First-principles data

Calculations on B₃Al₂P₄As (R3m) with r²SCAN+D4 yield a formation enthalpy of -0.24 eV atom⁻¹.
In experiments on unstrained BiSeBr (Pnma), the density is 6.94 g/cm³ (298 K, X-ray). Calculations on bismuth selenobromide (P6₃mc) (+0.75% biaxial strain in the (0001) plane) with HSE06+D3 yield a lattice parameter a of 4.165 Å, a lattice constant c of 13.03 Å, a density of 6.242 g/cm^3, a mean NN distance of 2.910 Å, a shortest Bi–neighbor distance in the first coordination shell of 2.836 Å and a longest Bi bond length in the first coordination shell of 3.059 Å.